Computed values

crystal, system, functional, remark, result
amorphous indium gallium oxide with an atomic In:Ga ratio of 3:1, "In atom (bonded to 6 O; 2.49 Å from the defect) at interstitial H (charge +1; as a hydroxyl; nearest metals Ga at 2.5 Å, In at 2.5 Å, In at 2.6 Å, In at 2.6 Å and In at 3.1 Å)", DFT-r2SCAN, "such values missed their lab check, which had only other elements; a learned potential made the glass", C_Q (e²qQ/h) of ¹¹⁵In -264 MHz; ηQ 0.32
H2 on F-precovered (15.4 F/nm²) Ru/Si-terminated CsCl-type RuSi(110), 0.97 nm² cell, rev-vdW-DF2, "the layer has a lower arrangement that the search missed; the search may have missed a lower arrangement of the layer; may include a further rebuilding of the surface; the layer is metastable; a rough estimate, and no saddle", "ΔE_pen of the molecule through the layer, relative to the free gas-phase molecule 0.96 eV"